Relaxed structures from a DFT study of Al on Si's site next to P on Si's site in HfSiO4 (I41/amd)

They can include metastable forms, forms that only their symmetry keeps from distorting, and reference structures, such as a clean host or a free molecule. Many lattices were held, and may come from another functional. Learned potentials proposed many of the starting structures, and made any amorphous part.

A supercell with the defect (1 Al, 30 Hf, 120 O, 1 P and 28 Si atoms, charge -1, net moment 1 μB), relaxed in HSE06:
180
Lattice="9.8718 3.2906 8.9562 3.2906 -9.8718 -8.9562 -3.2906 9.8718 -8.9562" pbc="T T T"
O -0.003 0.414 -16.791
Si 0.001 1.626 -15.697
O 1.213 -1.647 -15.256
O 1.213 1.625 -14.606
Hf 3.3 1.642 -14.179
O 3.296 -0.43 -13.764
O -0.012 3.728 -13.106
Si 3.294 -1.652 -12.695
Hf 0.002 1.645 -12.699
O 2.075 -4.95 -12.272
O 4.52 1.643 -12.274
O 2.084 1.651 -12.286
O 2.079 -1.65 -11.618
O 4.506 -1.648 -11.608
Si 3.294 -4.951 -11.201
Si 3.297 1.646 -11.2
Hf -0.01 4.95 -11.207
O 0.002 0.436 -10.795
O 6.589 0.427 -10.764
O 6.579 2.846 -10.782
O -0.005 2.867 -10.794
O 3.294 -6.153 -10.104
O 3.295 -3.731 -10.124
O 3.288 0.429 -10.127
O 3.288 2.862 -10.122
Hf 3.3 -8.249 -9.756
Hf 3.293 -1.653 -9.718
Si 6.576 1.647 -9.688
Si -0.003 1.652 -9.711
Hf 3.294 4.939 -9.712
O 1.219 -1.666 -9.32
O 5.363 -1.644 -9.291
O 5.363 4.939 -9.277
O -1.227 4.978 -9.308
O 1.206 4.971 -9.319
O 5.372 -4.941 -8.617
O 5.349 1.641 -8.625
O 1.218 1.653 -8.643
O 7.756 1.709 -8.574
O -1.23 8.204 -8.624
Hf 3.291 -4.954 -8.219
Si 6.571 -1.651 -8.204
Hf 3.277 1.646 -8.213
Si 6.571 4.943 -8.189
Si -0.006 4.962 -8.236
O 3.296 -7.018 -7.8
O 3.312 -2.867 -7.818
O 3.301 -0.436 -7.819
O 3.285 3.731 -7.807
O 3.293 6.157 -7.803
O -0.005 3.735 -7.189
O 6.569 -2.86 -7.12
O 6.587 -0.43 -7.132
O 6.549 3.735 -7.101
O -0.001 6.16 -7.141
O 6.57 6.162 -7.113
Hf 6.581 -4.938 -6.709
Si 3.312 -1.652 -6.742
Hf -0.011 1.659 -6.708
Hf 6.569 1.658 -6.709
Si 3.293 4.943 -6.722
Hf -0.006 8.218 -6.714
O 2.078 -4.935 -6.318
O 4.505 -4.935 -6.302
O 2.089 1.641 -6.324
O 8.653 1.642 -6.294
O 4.504 1.661 -6.311
O 2.078 8.233 -6.306
O 4.504 8.232 -6.297
O 2.095 -1.661 -5.678
O 8.654 -1.666 -5.627
O 4.515 -1.64 -5.648
O 4.503 4.946 -5.636
O 8.661 4.919 -5.649
O 2.082 4.951 -5.645
Hf 0.003 4.9 -5.253
Si 3.285 -4.929 -5.231
Hf 6.584 -1.643 -5.22
Si 9.873 1.639 -5.222
Si 3.29 1.66 -5.229
Hf 6.578 4.948 -5.219
Si 3.288 8.231 -5.22
O -0.072 0.422 -4.967
O 0.007 2.907 -4.918
O 6.578 -6.151 -4.807
O 6.581 -3.721 -4.809
O 6.576 0.436 -4.814
O 6.578 2.865 -4.806
O 0.004 7.013 -4.819
O 6.589 7.03 -4.802
O 3.269 -3.711 -4.153
O 3.322 0.448 -4.154
O 3.283 2.874 -4.151
O 9.878 -3.732 -4.134
O 9.872 0.424 -4.143
O 9.873 2.855 -4.144
O 3.284 7.016 -4.141
O 3.291 9.443 -4.132
Hf 3.289 -1.612 -3.755
Si 6.584 -4.935 -3.728
Hf 9.88 -1.659 -3.724
Al -0.002 1.636 -3.746
Si 6.575 1.648 -3.729
Hf 3.283 4.935 -3.733
Si 6.576 8.258 -3.731
O 1.214 -1.327 -3.45
O 5.369 -1.637 -3.326
O 7.795 -1.64 -3.316
O 1.218 4.926 -3.321
O 5.368 4.94 -3.322
O 7.796 4.94 -3.322
O 5.359 -4.928 -2.661
O 7.798 1.643 -2.66
O 5.356 8.223 -2.656
O 7.792 -4.939 -2.645
O 1.259 1.647 -2.562
O 5.373 1.651 -2.642
O 7.777 8.253 -2.632
Hf 9.872 1.642 -2.251
Hf 9.908 -4.939 -2.209
Si 6.578 -1.64 -2.24
Hf 3.262 1.649 -2.217
Si 6.58 4.936 -2.24
Hf 3.291 8.222 -2.233
O 3.255 -2.837 -1.861
O 9.862 -2.859 -1.819
O 3.31 -0.423 -1.821
O 9.87 -0.436 -1.831
O 3.306 3.728 -1.821
O 3.286 6.15 -1.825
O 6.576 -2.855 -1.162
O 6.576 -0.43 -1.154
O 6.583 3.72 -1.16
O 6.571 6.147 -1.16
O 6.276 10.29 -1.03
Si 3.272 -1.643 -0.752
Hf 6.578 1.646 -0.75
Si 9.866 -1.644 -0.742
Si 3.295 4.937 -0.741
Hf 6.558 8.219 -0.732
O 8.658 1.629 -0.364
O 11.085 -4.948 -0.287
O 2.085 1.637 -0.293
O 4.518 1.651 -0.315
O 4.49 8.186 -0.327
O 4.493 -1.654 0.328
O 8.651 -1.642 0.337
O 11.082 -1.645 0.334
O 4.505 4.938 0.344
O 8.647 4.941 0.314
Hf 6.574 -1.641 0.747
Si 9.875 1.632 0.712
Si 3.305 1.642 0.764
Hf 6.585 4.93 0.751
Hf 6.551 11.494 0.754
O 6.594 0.431 1.169
O 6.599 2.853 1.169
O 6.573 7.007 1.157
O 6.585 9.428 1.19
O 3.31 0.425 1.84
O 9.871 0.428 1.8
O 3.306 2.855 1.846
O 9.878 2.859 1.755
Hf 9.872 -1.63 2.248
Si 6.594 1.642 2.256
Si 6.58 8.208 2.252
O 7.765 4.954 2.625
O 5.356 4.926 2.669
O 5.378 1.644 3.333
O 7.79 8.215 3.328
O 7.799 1.633 3.353
Hf 9.896 1.715 3.678
Si 6.582 4.928 3.739
O 9.891 -0.409 4.139
O 6.603 3.709 4.816
Hf 6.608 1.644 5.253
O 8.756 1.597 5.71
O 8.624 4.912 6.41
P 10.011 1.488 6.701
O 9.938 2.721 7.726
